Computed values

Compound; Functional; Remark; Zr-C distance in the transition state (breaking bond) [Å]; Magnitude of the transition state's imaginary frequency (rigid slab) [cm-1]; Net Bader charge on the adsorbate in the transition state [e]; Zero-point correction to the forward barrier [eV]
reaction ZrCpCl* → ZrCl* + (Cp)* on Si-terminated ZrSi2(021) (axes c < a < b); rev-vdW-DF2; DFT didn't follow the whole path; 2.59; 57; 0.48; -0.09